Calculated properties

[r2SCAN+rVV10] VZr₂Te₆ (space group C2/m): calculated monolayer band gap = 0.00 eV
[r2SCAN with HSE06 band edges] moganite (SiO2) (space group C2/c), P on Si's site, site 8f at 0.17 0.25 0.15, in the growth that favours it most: formation energy with the Fermi level at midgap = 0.21 eV
[r2SCAN+U] MnBa₂O₃ (space group C2/c), (0 0 1) surface plane, O-terminated, with Ba beneath, from the bulk band edges: electron affinity = 0.8 eV
[hybrid DFT (HSE06)] wurtzite gallium mononitride (space group P6₃mc), Zn_Ga–Gaᵢ center (remark: Zn_Ga–Ga_i(+2) has rearranged away from the named sites): binding energy of the complex (Zn_Ga⁻¹ + Gaᵢ⁺³ ⇌ (Zn_Ga-Gaᵢ)⁺², isolated defects minus complex) = 3.47 eV
[DFT (r2SCAN)] Ni₄Ti₃Sb₄ (space group I4̄2m), (1 0 1) surface plane, terminated by half a layer of Sb, with Ni beneath, from the bulk band edges: electron affinity = 4.0 eV
[DFT (r2SCAN)] CaF2 (space group Fm-3m), (110) surface, ending in CaF2 over CaF2, from the bulk band edges: valence band maximum below the vacuum level = 7.6 eV [measured: CaF2 (Fm-3m): ionisation energy 11.96 eV (printed as work function, counted from valence band top)]
[hybrid DFT (HSE06)] Ge4Se9 (space group Pca21), I on Se's site, site 4a at 0.15 0.3 0.09: emission FWHM at room temperature for hole capture in charge state 0 = 0.46 eV
[DFT (r2SCAN)] InCu₄Mn (space group P6₃mc), (101̄0) surface plane, MnCuIn-terminated, with 2 Cu beneath: surface formation energy = 1.4 J/m^2
[r2SCAN+U] Ni₂SrF₆ (space group P3̄1m), (101̄1) surface plane, F-terminated, with F and Ni beneath, from the bulk band edges: electron affinity = 2.5 eV
[hybrid DFT (HSE06)] monoclinic HfO2 (space group P21/c), N on O's site next to interstitial H (remark: shallow levels aren't counted): minimum stable charge = -2 e
[r2SCAN with HSE06 band edges] GaCu₂BS₄ (space group I4̄), Hᵢ, growth conditions giving the lowest defect formation energy: formation energy with the Fermi level at midgap = 1.73 eV
[hybrid DFT (HSE06)] chalcopyrite silver aluminum ditelluride, N_Te: acceptor level (0/-1) above E_v = 0.07 eV, acceptor level (0/-1) below E_c = 2.05 eV
[DFT (r2SCAN)] 3R-calcium disilicide, v_Ca⁰, μ_Ca at the Ca-rich limit: formation energy E_f = 2.5 eV
[r2SCAN with HSE06 band edges] Mg₂OSe (space group Pmmn), Seᵢ: double donor level (+2/+1) above E_v = 0.28 eV, double donor level (+2/+1) below E_c = 3.29 eV, donor level (+1/0) above E_v = 0.39 eV, donor level (+1/0) below E_c = 3.18 eV, transition level (0/-2) above E_v = 2.81 eV, transition level (0/-2) below E_c = 0.76 eV
[hybrid DFT (HSE06)] SnZr₃O₈ (space group I4̄2m), (1 1 2) surface plane, terminated by 2 O, with O beneath, from the bulk band edges: valence band maximum below the vacuum level = 8.0 eV
[hybrid DFT (HSE06)] Cd3GeCl8 (space group R-3m): calculated monolayer band gap = 4.22 eV
[r2SCAN+U] Ba5V5O14 (space group C2/m): calculated E_g (direct) = 0.41 eV
[r2SCAN with HSE06 band edges] Te2O5 (space group P21), interstitial H, in equilibrium with the phases into which the crystal would decompose: formation energy with the Fermi level at midgap = 0.31 eV
[r2SCAN with HSE06 band edges] frankdicksonite (barium difluoride), Nd_Ba, growth conditions giving the lowest defect formation energy (remark: further charges may be stable): formation energy with the Fermi level at midgap = -2.85 eV
[DFT (r2SCAN)] Lu2BiO2 (space group I4/mmm): shortest Lu–O distance = 2.18 Å, shortest Lu–Bi distance = 3.49 Å
[DFT (r2SCAN)] YZr3Ir2 (space group Pmc21), (010) surface, ending in Y over ZrIr: mean in-plane tensile surface stress = 1.7 N/m
[DFT (r2SCAN)] C40 chromium disilicide, (101̄0) surface plane, terminated by half a layer of Si, with Si beneath: electron work function = 4.7 eV [measured: CrSi2 (P6222): work function 3.7 eV]
[hybrid DFT (HSE06)] Bi2O2(SeO4) (space group Ccce), (011) surface, ending in O over Bi, from the bulk band edges: valence band maximum below the vacuum level = 7.3 eV
[r2SCAN+U] Ca2Co3O8 (space group P-1), (01-1) surface, ending in O over O and CaCo, from the bulk band edges: valence band maximum below the vacuum level = 5.7 eV